Calculated properties

* cyclo[CCHCHCHCHCH] adsorbed on Ru/Si-terminated CsCl-type RuSi(110) precovered with 14.4 Si per nm², 0.97 nm² of surface per periodic cell: rev-vdW-DF2 (remark: the surface itself rearranges) minimum bond length from adsorbed-species carbon to surface silicon 1.88 Å, maximum C–C bond distance in the adsorbate 1.41 Å